{"formula": "KBrF4", "sg": "I4/mcm", "xc": "DFT (r2SCAN)", "frequency of the strongest IR mode [cm^-1]": 444, "absolute infrared intensity of the most intense band [km/mol]": 653, "sum of IR intensities [km/mol]": 1585, "largest ωLO among the polar modes [cm^-1]": 581}
{"formula": "FeAlO3", "sg": "R-3", "xc": "r2SCAN+U and HSE06", "frequency of the strongest IR mode [cm^-1]": 498, "absolute infrared intensity of the most intense band [km/mol]": 1943, "sum of IR intensities [km/mol]": 4711, "largest ωLO among the polar modes [cm^-1]": 782}
{"formula": "Sr12Bi4PN3", "sg": "Im-3m", "xc": "r2SCAN+rVV10 and r2SCAN", "frequency of the strongest IR mode [cm^-1]": 200, "absolute infrared intensity of the most intense band [km/mol]": 9022, "sum of IR intensities [km/mol]": 17507, "largest ωLO among the polar modes [cm^-1]": 430}
{"formula": "La2MoO6", "sg": "I-42m", "xc": "DFT (r2SCAN)", "frequency of the strongest IR mode [cm^-1]": 798, "absolute infrared intensity of the most intense band [km/mol]": 2868, "sum of IR intensities [km/mol]": 8730, "largest ωLO among the polar modes [cm^-1]": 967}
{"formula": "double perovskite Ca2FeReO6", "xc": "PBEsol+U", "frequency of the strongest IR mode [cm^-1]": 590, "absolute infrared intensity of the most intense band [km/mol]": 1483, "sum of IR intensities [km/mol]": 10991, "largest ωLO among the polar modes [cm^-1]": 678}
{"formula": "Mg2AsN3", "sg": "Cmc21", "xc": "DFT (r2SCAN)", "frequency of the strongest IR mode [cm^-1]": 448, "absolute infrared intensity of the most intense band [km/mol]": 990, "sum of IR intensities [km/mol]": 5265, "largest ωLO among the polar modes [cm^-1]": 915}
{"formula": "Ba2CrO4", "sg": "P21/c", "xc": "r2SCAN+U and HSE06", "frequency of the strongest IR mode [cm^-1]": 677, "absolute infrared intensity of the most intense band [km/mol]": 1074, "sum of IR intensities [km/mol]": 5368, "largest ωLO among the polar modes [cm^-1]": 815}
{"formula": "La4Cu4O4SeS3", "sg": "P4mm", "xc": "DFT (r2SCAN)", "frequency of the strongest IR mode [cm^-1]": 311, "absolute infrared intensity of the most intense band [km/mol]": 5090, "sum of IR intensities [km/mol]": 10972, "largest ωLO among the polar modes [cm^-1]": 555}
{"formula": "K2NiF4-type Cs2CdCl4", "xc": "r2SCAN+rVV10 and r2SCAN", "frequency of the strongest IR mode [cm^-1]": 249, "absolute infrared intensity of the most intense band [km/mol]": 211, "sum of IR intensities [km/mol]": 815, "largest ωLO among the polar modes [cm^-1]": 269}
{"formula": "Ag3P11", "sg": "Cm", "xc": "DFT (r2SCAN)", "frequency of the strongest IR mode [cm^-1]": 432, "absolute infrared intensity of the most intense band [km/mol]": 64.1, "sum of IR intensities [km/mol]": 465, "largest ωLO among the polar modes [cm^-1]": 482}
{"formula": "BaLaCuO2(BO3)", "sg": "P4bm", "xc": "r2SCAN and HSE06", "frequency of the strongest IR mode [cm^-1]": 1244, "absolute infrared intensity of the most intense band [km/mol]": 1610, "sum of IR intensities [km/mol]": 7333, "largest ωLO among the polar modes [cm^-1]": 1323}
{"formula": "NaZn(CO3)(OH)", "sg": "Pc", "xc": "DFT (r2SCAN)", "frequency of the strongest IR mode [cm^-1]": 1419, "absolute infrared intensity of the most intense band [km/mol]": 1049, "sum of IR intensities [km/mol]": 5448, "largest ωLO among the polar modes [cm^-1]": 3417}
{"formula": "α-Hg3S2Cl2", "sg": "I213", "xc": "r2SCAN+rVV10 and r2SCAN", "frequency of the strongest IR mode [cm^-1]": 122, "absolute infrared intensity of the most intense band [km/mol]": 421, "sum of IR intensities [km/mol]": 1085, "largest ωLO among the polar modes [cm^-1]": 321}
{"formula": "SrIrO4", "sg": "C2/c", "xc": "PBEsol+U", "frequency of the strongest IR mode [cm^-1]": 545, "absolute infrared intensity of the most intense band [km/mol]": 1340, "sum of IR intensities [km/mol]": 4249, "largest ωLO among the polar modes [cm^-1]": 731}
{"formula": "β-AgVO3", "sg": "Cm", "xc": "DFT (r2SCAN)", "frequency of the strongest IR mode [cm^-1]": 490, "absolute infrared intensity of the most intense band [km/mol]": 1910, "sum of IR intensities [km/mol]": 5324, "largest ωLO among the polar modes [cm^-1]": 919}
{"formula": "BaO2", "sg": "C2/c", "xc": "DFT (r2SCAN)", "frequency of the strongest IR mode [cm^-1]": 182, "absolute infrared intensity of the most intense band [km/mol]": 313, "sum of IR intensities [km/mol]": 940, "largest ωLO among the polar modes [cm^-1]": 372}
{"formula": "Mg2Si", "sg": "Fm-3m", "measured": "zone-centre LO phonon 350 cm⁻¹ (300 K, free-carrier Drude term subtracted, dispersive Fourier reflection spectroscopy)", "xc": "DFT (r2SCAN)", "frequency of the strongest IR mode [cm^-1]": 284, "absolute infrared intensity of the most intense band [km/mol]": 2124, "sum of IR intensities [km/mol]": 2124, "largest ωLO among the polar modes [cm^-1]": 353}
{"formula": "Zn(OH)2", "sg": "P212121", "xc": "DFT (r2SCAN)", "frequency of the strongest IR mode [cm^-1]": 3311, "absolute infrared intensity of the most intense band [km/mol]": 1207, "sum of IR intensities [km/mol]": 4222, "largest ωLO among the polar modes [cm^-1]": 3417}
{"formula": "AgMnO2", "sg": "Cmcm", "xc": "r2SCAN+U and HSE06", "frequency of the strongest IR mode [cm^-1]": 496, "absolute infrared intensity of the most intense band [km/mol]": 1247, "sum of IR intensities [km/mol]": 2312, "largest ωLO among the polar modes [cm^-1]": 704}
{"formula": "KLi3PbO4", "sg": "P-1", "xc": "DFT (r2SCAN)", "frequency of the strongest IR mode [cm^-1]": 475, "absolute infrared intensity of the most intense band [km/mol]": 570, "sum of IR intensities [km/mol]": 4453, "largest ωLO among the polar modes [cm^-1]": 662}
{"formula": "K4PdP2S8", "sg": "P-1", "xc": "r2SCAN+rVV10 and r2SCAN", "frequency of the strongest IR mode [cm^-1]": 557, "absolute infrared intensity of the most intense band [km/mol]": 1413, "sum of IR intensities [km/mol]": 3693, "largest ωLO among the polar modes [cm^-1]": 625}
{"formula": "La3MnGaSe7", "sg": "P63", "xc": "r2SCAN+rVV10 and HSE06", "frequency of the strongest IR mode [cm^-1]": 158, "absolute infrared intensity of the most intense band [km/mol]": 667, "sum of IR intensities [km/mol]": 3535, "largest ωLO among the polar modes [cm^-1]": 278}
{"formula": "RbLiS", "sg": "P4/nmm", "xc": "DFT (r2SCAN)", "frequency of the strongest IR mode [cm^-1]": 279, "absolute infrared intensity of the most intense band [km/mol]": 528, "sum of IR intensities [km/mol]": 811, "largest ωLO among the polar modes [cm^-1]": 424}
{"formula": "Ba2CuO2F", "sg": "R-3m", "xc": "DFT (r2SCAN)", "frequency of the strongest IR mode [cm^-1]": 309, "absolute infrared intensity of the most intense band [km/mol]": 847, "sum of IR intensities [km/mol]": 2060, "largest ωLO among the polar modes [cm^-1]": 683}
{"formula": "BaGd2Si3O10", "sg": "P21/m", "xc": "r2SCAN and HSE06", "frequency of the strongest IR mode [cm^-1]": 900, "absolute infrared intensity of the most intense band [km/mol]": 2006, "sum of IR intensities [km/mol]": 12469, "largest ωLO among the polar modes [cm^-1]": 1077}
{"formula": "BaGaSnH", "sg": "P3m1", "xc": "DFT (r2SCAN)", "frequency of the strongest IR mode [cm^-1]": 754, "absolute infrared intensity of the most intense band [km/mol]": 4523, "sum of IR intensities [km/mol]": 7955, "largest ωLO among the polar modes [cm^-1]": 1292}
{"formula": "ZnPt3O6", "sg": "Cmmm", "xc": "DFT (r2SCAN)", "frequency of the strongest IR mode [cm^-1]": 639, "absolute infrared intensity of the most intense band [km/mol]": 1597, "sum of IR intensities [km/mol]": 3806, "largest ωLO among the polar modes [cm^-1]": 740}
{"formula": "Ag3Sn2Ge3P6", "sg": "I-43m", "xc": "DFT (r2SCAN)", "frequency of the strongest IR mode [cm^-1]": 349, "absolute infrared intensity of the most intense band [km/mol]": 1373, "sum of IR intensities [km/mol]": 2672, "largest ωLO among the polar modes [cm^-1]": 375}
{"formula": "KCa2(HPO4)(H2PO4)3·2H2O", "sg": "P1", "xc": "DFT (r2SCAN)", "frequency of the strongest IR mode [cm^-1]": 2542, "absolute infrared intensity of the most intense band [km/mol]": 6013, "sum of IR intensities [km/mol]": 46401, "largest ωLO among the polar modes [cm^-1]": 3624}
{"formula": "P2Se2O9", "sg": "Cc", "xc": "DFT (r2SCAN)", "frequency of the strongest IR mode [cm^-1]": 925, "absolute infrared intensity of the most intense band [km/mol]": 2580, "sum of IR intensities [km/mol]": 17261, "largest ωLO among the polar modes [cm^-1]": 1210}
{"formula": "Y2AlVO6", "sg": "P21/c", "xc": "r2SCAN+U and HSE06", "frequency of the strongest IR mode [cm^-1]": 452, "absolute infrared intensity of the most intense band [km/mol]": 1216, "sum of IR intensities [km/mol]": 9334, "largest ωLO among the polar modes [cm^-1]": 747}
{"formula": "LiGaRh4O8", "sg": "F-43m", "xc": "DFT (r2SCAN)", "frequency of the strongest IR mode [cm^-1]": 496, "absolute infrared intensity of the most intense band [km/mol]": 3180, "sum of IR intensities [km/mol]": 7481, "largest ωLO among the polar modes [cm^-1]": 637}